Computed values

CaAgTeF (No. 129), under uniaxial strain of -1% in the [001] direction by AM05 => conduction-band effective mass 0.21 m₀
Ti₃Si₄C₇ (No. 160), (0001)-plane biaxial strain: +1.6% by DFT-r2SCAN (remark: doubtful) => conduction-band effective mass 0.83 m₀
Mg₃SnSe₂Te₂ (No. 160), +2.4% (112̄0) biaxial strain, out-of-plane dimension fixed by DFT-r2SCAN => conduction-band effective mass 0.26 m₀
C₂₀H₁₇ClN₂O₄ (No. 1), at a pressure of 8 GPa by rVV10 (remark: doubtful) => conduction-band effective mass 3.18 m₀